{"formula": "Ca2PbI6", "sg": "C2/m, monoclinic", "xc": "LDA", "conduction-band effective mass [mₑ]": 0.55}
{"formula": "Rb3OI", "sg": "Pm-3m, cubic", "xc": "r2SCAN", "conduction-band effective mass [mₑ]": 0.33}
{"formula": "ZrSi2O6", "sg": "P-31m, trigonal", "xc": "LDA", "conduction-band effective mass [mₑ]": 0.94}
{"formula": "AlGeP", "sg": "P3m1, trigonal", "xc": "r2SCAN", "conduction-band effective mass [mₑ]": 0.35}